DFT results

crystal	symmetry	system	functional	remark	work function [eV]
Ba₂Pt₃	-	(110) surface slab, roughly 7 Å in thickness, outermost Pt sites occupied by Ag	r²SCAN	-	2.82
tetragonal YPdBi₂ (101) surface	P4/nmm	d_slab = 8.2 Å	LDA	-	4.39
tetragonal Hf₅MoRu₄ (110) surface	P4/mmm	d_slab = 9.1 Å	HISS	-	4.47
rhombohedral Cu₂Sb₃ (101̄1) surface	R3̄c	d_slab = 11.2 Å	PBEsol	-	4.44
tetragonal Ba₃Mg₂ (110) surface	P4/mmm	d_slab = 6.0 Å	r²SCAN	-	2.35
LaScPd2Ga2	-	(10-10) film, about 12 Å thick	optPBE-vdW	-	4.50
FeNi6	R-3	(10-11) surface, 8.2 Å film	HLE17	-	4.81
MgScPt	Pnma	(001) surface, 12.4 Å film	r²SCAN+SOC	-	3.39
full-Heusler TiMn₂Al (110) surface	-	d_slab = 8.3 Å	r²SCAN	doubtful	4.23
monoclinic Nb₂O₂F₃ (001) surface	C2/c	d_slab = 5.4 Å	r²SCAN+rVV10	-	4.69
trigonal Sn₃Sb₂Se₆ (101̄0) surface	P3̄1m	d_slab = 12.1 Å	r²SCAN	doubtful: the cell's symmetry or starting geometry may have kept it from a lower structure	4.78
tetragonal Hf₂Rh₂Au (100) surface	P4/mbm	d_slab = 11.0 Å	r²SCAN+SOC	-	3.78